ordered Mg0.5Cd0.5Te (P-4m2) by PBEsol -> lattice constant a 4.582 Å, lattice constant c 6.445 Å
high tridymite (silicon(IV) oxide) by HSE06@PBE -> theoretical band gap 7.1 eV; vs expt.: SiO2 (amorphous, fused silica): band gap = 8.9 eV